Ba2CuScO4 (P4/mmm), conduction electrons / HSE06 with spin–orbit coupling / thermopower at 300 K for a doping level of 1e+18 cm⁻³: -606 μV K⁻¹ / thermopower at 300 K for a doping level of 1e+19 cm⁻³: -408 μV K⁻¹ / thermopower at 300 K for a doping level of 1e+20 cm⁻³: -217 μV K⁻¹ / thermopower at 300 K for a doping level of 1e+21 cm⁻³: -73 μV K⁻¹
langasite-type La3Zn3Ge2SbO14, conduction electrons / r2SCAN with spin–orbit coupling / thermopower at 300 K for a doping level of 1e+18 cm⁻³: -395 μV K⁻¹ / thermopower at 300 K for a doping level of 1e+19 cm⁻³: -205 μV K⁻¹ / thermopower at 300 K for a doping level of 1e+20 cm⁻³: -65 μV K⁻¹
Sc2SiS (R-3m), holes in the valence band / HSE06 with spin–orbit coupling / thermopower at 300 K for a doping level of 1e+18 cm⁻³: -4 μV K⁻¹ / thermopower at 300 K for a doping level of 1e+19 cm⁻³: -4 μV K⁻¹ / thermopower at 300 K for a doping level of 1e+20 cm⁻³: -4 μV K⁻¹ / thermopower at 300 K for a doping level of 1e+21 cm⁻³: -2 μV K⁻¹
SrZnHf2N4 (Cmcm), electrons / HSE06 with spin–orbit coupling / thermopower at 300 K for a doping level of 1e+18 cm⁻³: -429 μV K⁻¹ / thermopower at 300 K for a doping level of 1e+19 cm⁻³: -236 μV K⁻¹ / thermopower at 300 K for a doping level of 1e+20 cm⁻³: -82 μV K⁻¹
antifluorite Rb2Te (Fm-3m), holes / r2SCAN with spin–orbit coupling (remark: The holes are so heavy that they may hop rather than move in bands, which the calculation assumes) / thermopower at 300 K for a doping level of 1e+18 cm⁻³: 726 μV K⁻¹ / thermopower at 300 K for a doping level of 1e+19 cm⁻³: 528 μV K⁻¹ / thermopower at 300 K for a doping level of 1e+20 cm⁻³: 332 μV K⁻¹ / thermopower at 300 K for a doping level of 1e+21 cm⁻³: 145 μV K⁻¹
CuInTeS (Cc), electrons / r2SCAN with spin–orbit coupling (remark: The undoped crystal's own electrons and holes change the coefficient by 10 μV/K or more up to 10¹⁸ per cm³ at 600 K and up to 10¹⁸ at 900 K, and the second set's often at heavier doping and lower temperature too. Those values hang on the gap, and on giving electrons and holes the same relaxation time. r2SCAN usually makes a gap too narrow. HSE06 gives these bands a gap of 1.00 eV) / thermopower at 300 K for a doping level of 1e+18 cm⁻³: -194 μV K⁻¹ / thermopower at 300 K for a doping level of 1e+19 cm⁻³: -65 μV K⁻¹ / thermopower at 300 K for a doping level of 1e+20 cm⁻³: -33 μV K⁻¹
stannite CuZn2InS4 (I-42m), conduction electrons / HSE06 with spin–orbit coupling / thermopower at 300 K for a doping level of 1e+18 cm⁻³: -281 μV K⁻¹ / thermopower at 300 K for a doping level of 1e+19 cm⁻³: -113 μV K⁻¹ / thermopower at 300 K for a doping level of 1e+20 cm⁻³: -30 μV K⁻¹
Ba5Ta4O15 (P-3m1), conduction electrons / r2SCAN with spin–orbit coupling / thermopower at 300 K for a doping level of 1e+18 cm⁻³: -536 μV K⁻¹ / thermopower at 300 K for a doping level of 1e+19 cm⁻³: -338 μV K⁻¹ / thermopower at 300 K for a doping level of 1e+20 cm⁻³: -153 μV K⁻¹ / thermopower at 300 K for a doping level of 1e+21 cm⁻³: -62 μV K⁻¹